Calculated properties

1. α-cristobalite SiO₂(101), θ(F) = 4.9 nm⁻², ligand transfer F* + BF2Cl → Cl* + BF3, which hands Cl to a top Si atom (originally bonded to 3 O and 1 F), periodic surface cell, 1.63 nm² in area: ωB97M-V//r2SCAN+rVV10 with a CCSD(T) cluster correction (remark: not checked against measurements) adsorption energy before reaction (negative if bound) -0.30 eV, reaction energy (from the separated reactants to the separated products) -0.11 eV, reaction energy (from the separated reactants to the adsorbed products, before desorption) -0.37 eV, desorption energy of the gaseous product 0.25 eV
2. β-Si₃N₄(0001) terminated with 6.0 NH₂ and 6.0 NH groups per nm², reaction N-SiH2(NEt2)* + NH2 → N-SiH2(NH2)* + NEt2 (ligand's substitution by a radical; following N-H* + SiH2(NEt2)2 → N-SiH2(NEt2)* + HNEt2; the grafted Si is bonded to one NH of the surface), slab model with a 1.50 nm² lateral cell: r2SCAN+rVV10 (remark: not checked against measurements; the surface has already gained unpaired spins) adsorption energy before reaction (negative if bound) -0.56 eV
3. bare monoclinic HfO2(-111), reaction Zr(NMe2)4 → Zr(NMe2)3* + NMe2* (dissociative adsorption), 1.31 nm² cell: RPBE//r2SCAN+rVV10 (remark: not checked against measurements) adsorption energy before reaction (negative if bound) -0.06 eV, reaction energy (from the separated reactants to the product, at the best site found) -0.49 eV
4. fluorinated α-Al₂O₃(0001), θ(F) = 15.3 nm⁻², ligand transfer F* + SiH2Cl2 → Cl* + SiH2FCl, which hands Cl to a top Al atom (originally bonded to 3 O and 3 F), periodic surface cell, 1.37 nm² in area: ωB97M-V//r2SCAN+rVV10 (remark: not checked against measurements) adsorption energy before reaction (negative if bound) -0.29 eV, reaction energy (from the separated reactants to the separated products, in the surface's lowest form found) 0.62 eV